{"compound": "surface-hydroxylated (-111)-oriented monoclinic HfO2 carrying 2.3 terminally bound and 2.3 bridged OH per nm²", "system": "MoO2Cl2 adsorbed on a full inhibitor layer of aniline (bound by aniline + OH* → C6H6N* + H2O; 4.6 per nm²), less one molecule per cell,, 1.31 nm² cell", "method": "rev-vdW-DF2//r²SCAN+rVV10", "remark": "not checked against measurements", "molecular adsorption energy (negative if bound) [eV]": -1.01}
{"compound": "bare TiN(100)", "system": "MoCl5 adsorbed on a full inhibitor layer of methanesulfonic acid (bound by MeSO3H → CH3SO3* + ½ H2; 5.6 per nm²), 1.78 nm² cell", "method": "r²SCAN+rVV10", "remark": "not checked against measurements; the adsorbed precursor is ionized, so this holds only at about one per cell", "molecular adsorption energy (negative if bound) [eV]": -1.07}
{"compound": "a-SiO2 with a surface OH coverage of 4.1 per nm²", "system": "MoO2Cl2 adsorbed on a full inhibitor layer of (dimethylamino)dimethyl(3,3,3-trifluoropropyl)silane (bound by SiMe2(C2H4CF3)(NMe2) + H* → SiC5H10F3* + C2H7N; 2.1 per nm²), 1.45 nm² cell", "method": "optB88-vdW//r²SCAN+rVV10", "remark": "not checked against measurements; one patch of a glass that a learned potential made; the slab has a lower form", "molecular adsorption energy (negative if bound) [eV]": -0.67}
{"compound": "bare W(110)", "system": "methoxo(methyl)bis(methylcyclopentadienyl)hafnium adsorbed on a full inhibitor layer of butanethiol (bound by BuSH → C4H9S* + ½ H2; 6.1 per nm²), less one molecule per cell,, 1.48 nm² cell", "method": "r²SCAN+rVV10", "remark": "not checked against measurements; the reference layer relaxed to a lower form", "molecular adsorption energy (negative if bound) [eV]": -0.72}
{"compound": "clean Ru(0001)", "system": "bis(cyclopentadienyl)cobalt adsorbed on a full inhibitor layer of butanethiol (bound by BuSH → C4H9S* + ½ H2; 5.7 per nm²), 1.57 nm² cell", "method": "rev-vdW-DF2//r²SCAN+rVV10", "remark": "not checked against measurements", "molecular adsorption energy (negative if bound) [eV]": -0.54}
{"compound": "bare Cu(111)", "system": "tetrakis(dimethylamido)hafnium adsorbed on a full inhibitor layer of butyltrihydroxysilane (bound by Si(nBu)(OH)3 → SiC4H11O3* + ½ H2; 5.4 per nm²), less one molecule per cell,, 1.48 nm² cell", "method": "optB88-vdW//r²SCAN+rVV10", "remark": "not checked against measurements; the reference layer relaxed to a lower form", "molecular adsorption energy (negative if bound) [eV]": -0.80}
{"compound": "clean Rh(111)", "system": "bis(ethylcyclopentadienyl)ruthenium adsorbed on a full inhibitor layer of aniline (bound by aniline → C6H6N* + ½ H2; 3.0 per nm²), 0.99 nm² cell", "method": "rev-vdW-DF2//r²SCAN+rVV10", "remark": "not checked against measurements; crowded by its periodic images; its electronic state is in doubt; r2SCAN+rVV10's magnetism here may be an artefact", "molecular adsorption energy (negative if bound) [eV]": -1.07}